Task: estimate the AM05 result for an isolated sheet of ordered Al₀.₅In₀.₂₅Ga₀.₂₅Se (remark: doubtful: it includes the strain energy of another functional's geometry).
Answer: enthalpy of mixing from the two-dimensional end members In₃GaSe₄ and Al₃GaSe₄ of the same structure type -7.364 meV/atom

Q: What does PBE+D3(BJ) give for an isolated sheet of ordered Al₀.₂₅In₀.₅Ga₀.₂₅Se (remark: doubtful: it includes the strain energy of another functional's geometry)?
A: The enthalpy of mixing from the two-dimensional end members In₃GaSe₄ and Al₃GaSe₄ of the same structure type is -6.247 meV/atom.